Computed values

| Compound | System | Functional | Remark | Result |
|---|---|---|---|---|
| non-crystalline In–Ga–Zn oxide with [In]:[Ga]:[Zn] = 2:1:3 | Zn atom (bonded to 5 O; 3.18 Å from the defect) at an O vacancy holding one H (charge +1; as H on metal; the missing O was bonded to 2 In and 1 Ga; nearest metals In at 2.1 Å, In at 2.3 Å, Ga at 2.7 Å, Zn at 3.0 Å and Ga at 3.2 Å) | LAK on r2SCAN geometries | such values missed their lab check; a learned potential made the glass; includes a lasting rearrangement of the glass | ⁶⁷Zn NMR quadrupolar coupling parameter C_Q 25.5 MHz |
| bare GaN(10-10) surface | surface Ga atom (bonded to 3 N, and to O of the adsorbate; level with the adsorbate-free surface's top heavy atom; one of 2 alike) beside reacted RuO4 (split into O3Ru (on Ga and N) and O (on Ga)), coverage 1.01 per nm² | r2SCAN ΔSCF on r2SCAN+rVV10 geometries | its lab check passed, but had no case like this; other products may be lower | Ga 2p3/2 binding energy shift relative to the substrate peak 0.21 eV; initial-state term of ΔE_B(Ga 2p3/2) relative to the substrate line 0.04 eV; screening component of the substrate-referenced gallium 2p3/2 binding-energy shift 0.17 eV |
| TiN(111) with a full monolayer of NH in the next-layer N positions | reaction N-H* + SiCl4 → N-SiCl3* + HCl (first ligand exchange), 0.93 nm² cell | r2SCAN+rVV10 | this method missed its lab check on barriers; a higher saddle may lie on the way | activation barrier relative to the adsorbed state 1.20 eV; apparent barrier referenced to separated reactants 0.80 eV; reverse activation barrier measured from the adsorbed final state 1.68 eV; energetic span of the reaction path, desorption included (largest rise from any state to a later one) 1.20 eV |
| the reaction MoO2Br2* → MoO2Br* + Br* on Si-terminated Mo3Si(110) precovered with 5.9 I per nm² | 1.35 nm² cell | harmonic transition-state theory on r2SCAN+rVV10//rev-vdW-DF2 | the same calculation in rev-vdW-DF2 missed its lab check on clean surfaces' barriers; the barrier may be far too high, as the path may not begin at the reactant's lowest pose; the layer rearranges into a higher form than its reference, and a lower one may exist; only an estimate, as no saddle converged; may be too fast, as any rise to the separated fragments isn't counted | log10 of the probability of reaction per impinging gas molecule at 300 °C, provided the layer does not block it -3.4 |
| clean Ir(111) | band of the C-H stretch of CH3 bonded to O (the 3rd highest in wavenumber of 3 such; one mode per cell) at the reacting site before the step OMe* + H* → MeOH (earlier: MeOH dissociates at a bond to H), 1.0 nm² cell | rev-vdW-DF2 | - | average bond length for the stretching mode 1.119 Å |
| AlN (wurtzite), Ga content 12.5% and Lu content 12.5% of cation sites | stress-free, one quasi-random Al36Ga6Lu6N48 cell, lowest unconstrained path found for polarization reversal in 48 formula units | DFT-PBEsol | not checked against measurements | activation barrier for ferroelectric switching 78.0 meV per formula unit |
| non-crystalline TiSi2O6 | one Kr atom, at one cell's bottleneck, in a ring of 2 Ti, 4 Si and 6 O atoms, centred 2.2 Å from the nearest atom of the undisturbed glass, closest contact Kr to O 2.73 Å, at the transition state | r2SCAN+rVV10 | a learned potential made the glass; bonds of the glass change | net charge on the Kr atom by Bader partitioning 0.03 e; greatest distance moved by any atom of the glass 0.80 Å; E_strain (glass) 0.74 eV |
| rhombohedral AlLaO3 | (Si_Al + V_O) complex, in its lowest form at each charge | DFT (r2SCAN) | rough, as the host's stress is far from linear; not checked against measurements | P_min (q = +1, E_F at VBM), lowest principal value of the elastic dipole tensor P_ij (P > 0 for expansion) -8.7 eV; middle eigenvalue of the elastic dipole tensor, charge state +1, E_F at the valence band maximum (positive for lattice expansion) -4.8 eV; largest eigenvalue of the defect force-dipole tensor at charge +1, with the Fermi level at the valence band edge (positive when the defect expands the lattice) -4.4 eV |